With r²SCAN, we obtain for Ta self-diffusion along the Σ5 (310)[001] symmetric tilt grain boundary in bcc Ta (remark: this method missed its lab check) a diffusion barrier of the Ta vacancy along [001] of 1.19 eV, a diffusion barrier of the Ta vacancy along [1-30] of 1.19 eV, a diffusion barrier of the Ta self-interstitial along [001] of 0.84 eV and a diffusion barrier of the Ta self-interstitial along [1-30] of 0.84 eV.